Computed values

GAM gives Ag at the Ta position in rhombohedral TaS$_{2}$ [No. 166] (1-in-8 replacement) an electronic density of states near the Fermi level (within about 0.4 eV) of 0.466 states/eV per atom.
HSE gives a neutral Ru vacancy in tetragonal MgVRu$_{2}$ [No. 123] (32-atom simulation cell) an electronic density of states near the Fermi level (within about 0.4 eV) of 0.450 states/eV per atom.
HSE gives Hf at the Ta position in monoclinic TaZn$_{2}$Al$_{5}$ [No. 12] (1-in-4 replacement) an electronic density of states near the Fermi level (within about 0.4 eV) of 0.303 states/eV per atom.
r²SCAN predicts that Pb at the vanadium position in A15 V$_{3}$Ge [No. 223] (1-in-24 replacement) has an electronic density of states near the Fermi level (within about 0.4 eV) of 0.855 states/eV per atom.
GGA-PBEsol predicts that Si substituting for Bi in Sr4BiP2 [I-42d] (1 in 4) has an electronic density of states near the Fermi level (within about 0.4 eV) of 0.725 states/eV per atom.
r2SCAN+D3(BJ) predicts that trigonal HfSnSe$_{2}$Te$_{2}$ [No. 164] has an electronic density of states near the Fermi level (within about 0.4 eV) of 0.141 states/eV per atom.
HSE12 gives orthorhombic La$_{2}$Ni$_{2}$Zn [No. 71] an electronic density of states near the Fermi level (within about 0.4 eV) of 0.494 states/eV per atom.
BLYP predicts that A15 Nb$_{3}$Ge has an electronic density of states near the Fermi level (within about 0.4 eV) of 1.118 states/eV per atom.
DFT-LDA gives Ni substituting for Ir in TiIrPdCu [F-43m] (1 in 8) an electronic density of states near the Fermi level (within about 0.4 eV) of 0.453 states/eV per atom.
HSEsol gives LaAuGa2Al4 [P4/mmm] an electronic density of states near the Fermi level (within about 0.4 eV) of 0.205 states/eV per atom.
HSE gives Hf at the Mo position in tetragonal ordered W$_{0.5}$Mo$_{0.5}$Si [No. 99] (1-in-8 replacement) an electronic density of states near the Fermi level (within about 0.4 eV) of 0.266 states/eV per atom.
GGA-PBEsol gives tetragonal MnRh$_{4}$NiGa$_{2}$ [No. 123] an electronic density of states near the Fermi level (within about 0.4 eV) of 0.814 states/eV per atom, a near-E$_{F}$ spin polarization of -0.74 % and a largest on-site spin moment of 3.485 μ_B.